First-principles data

the Σ13 (320)[001] symmetric tilt grain boundary in fcc Cu (pulled along its normal at 0 K with the lateral lattice held, 50-site bicrystal 3.6 Å across at its narrowest with boundaries 13 Å apart, 450 eV cutoff, strain counted from the clean bicrystal's length) was studied in r2SCAN, where its maximally elongated Cu–Cu bond length, 0% strain equals 2.76 Å and its centre-to-nearest-nucleus radius of the biggest void at 0% elongation equals 1.9 Å.